Calculated properties

DFT (LDA) predicts that AlCl₃ (C2/m) (under an applied pressure of 1 GPa) has a calculated smallest direct gap of 5.070 eV.
DFT (LDA) gives a 2D sheet of WSn<sub>2</sub>S<sub>6</sub> (remark: doubtful) a density of states within about 0.2 eV of the Fermi level of 0.458 states/eV per atom.
PET-OMat-S (machine-learned potential) gives tetragonal YSc<sub>4</sub>AlN<sub>6</sub> (P4mm) (remark: without LO-TO splitting) a top optical phonon of 753 cm-1.
MACE-MPA-0 (machine-learned potential) predicts that Zr3Ti4N7 (R3m) (+1.5% uniaxial strain along [0001]) has a volume of 10.8 Å³/atom.
DFT (r2SCAN) gives Li2Cu2TiS4 (I-42m) (remark: doubtful: it includes the strain energy of another functional's geometry) an energy of formation of -1.07 eV/atom.
PBE0@PBE predicts that monoclinic SnGe<sub>3</sub>S<sub>2</sub>Se<sub>2</sub> (Pm) (+1.6% (001) biaxial strain) has a calculated smallest direct gap of 2.127 eV.
DFT (PBEsol) gives trigonal In<sub>3</sub>GaN<sub>3</sub>As (P3m1) (+2% (11-20) biaxial strain) a volume of 17.3 Å³/atom.
DFT (PBE) gives CuGaS2 (P3m1) an energy of formation of -0.48 eV/atom.
PET-OMat-S (machine-learned potential) predicts that orthorhombic Ru<sub>2</sub>MoSi<sub>6</sub> (Immm) has a bulk modulus of 176 GPa.
WC gives hexagonal ScAuSi (P-6m2) (-1.5% biaxial strain in (0001), no Poisson relaxation) (remark: doubtful: the average over energy may be far from the value at the Fermi level itself, and can even change the other way) a density of states within about 0.2 eV of the Fermi level of 0.365 states/eV per atom.
DFT (PBE) gives RbCuTiN2 (P-4m2) (+3% uniaxial strain along [100], other dimensions held) a calculated smallest direct gap of 0.921 eV.
As measured, In (face-centred tetragonal, I4/mmm) has a density of 7.31 g/cm³ (293 K). DFT (PBE) predicts that bcc In has a density of 6.846 g/cm³, a mean distance to the nearest neighbour of 3.307 Å, a lattice constant a of 3.819 Å and a mean distance from the In site to its 8 nearest neighbours of 3.307 Å.
DFT (r2SCAN) gives cubic Mo<sub>6</sub>PtAl (Pm-3) a volume of 15.4 Å³/atom.
DFT (PBEsol) gives tetragonal GaAl<sub>2</sub>Sb<sub>3</sub> (I-4m2) (remark: without LO-TO splitting) a top optical phonon of 334 cm-1.
DFT (PBEsol) gives CsNaPb2Br6 (P4/mmm) (remark: without LO-TO splitting) a top optical phonon of 163 cm-1.
DFT (PBEsol) predicts that Ta<sub>3</sub>AlC<sub>2</sub> MAX phase has a calculated band gap of 0.00 eV.
PET-OMAD-S (machine-learned potential) gives trigonal Hf<sub>2</sub>WMo<sub>3</sub>N<sub>6</sub> (P3m1) (uniaxial ε_[0001] = +1.6%, ε<sub>⊥</sub> = 0) an energy relative to the unstrained cell of 5.341 meV/atom and a uniaxial stress, positive in tension of 10.04 GPa.
DFT (LDA) gives a 2D sheet of HfTeSe<sub>2</sub> an energy of formation of -0.90 eV/atom.
DFT (PBEsol) predicts that orthorhombic BaSrZr<sub>2</sub>O<sub>6</sub> (Amm2) (+1.5% (001) biaxial strain) (remark: doubtful) has a hole mass (harmonic mean over directions) of 1.276 m_e.
DFT (PBE) predicts that trigonal In<sub>5</sub>GaP<sub>6</sub> (P31m) (remark: doubtful) has a static permittivity of 14.0.
DFT (PBE) predicts that Mg5ZnO6 (C2/m) (-3% biaxial strain in the (001) plane, other dimensions held) has a mean distance to the nearest neighbour of 2.065 Å, a shortest distance from Mg to its first shell of neighbours of 2.059 Å and a longest distance from Mg to its first shell of neighbours of 2.099 Å.
DFT (LDA) predicts that monoclinic AlB<sub>4</sub>N<sub>5</sub> (Cm) (under an applied pressure of 8 GPa) has a calculated band gap of 1.66 eV.
PBE+D3(BJ) predicts that cubic NaH (Fm-3m) (+2% biaxial strain in (001), no Poisson relaxation) (remark: doubtful) has a lowest optical phonon at the zone centre (negative if imaginary) of 515.8 cm⁻¹.
GLLB-SC predicts that CsRbSiBrI5 (Imm2) (+2.4% biaxial strain in the (001) plane, other dimensions held) has a mean electron mass of 0.42 m_e.